Computed values

Within one-shot HSE06 on r2SCAN+rVV10 orbitals and geometries, a slab model of the orthorhombic Pca21 HfO₂ (111) surface (free-standing, 5 cation layers) (c-axis polarization, substitution of 2 F for one O on both sides of the slab (1 per side, cell area 45 Å²)) (remark: not checked against measurements; the k-mesh can miss a band edge) is found to have a bulk-based EA of the positively polarized surface of 1.33 eV and an E_vac − E_CBM(bulk) at the negative polar face of 3.67 eV.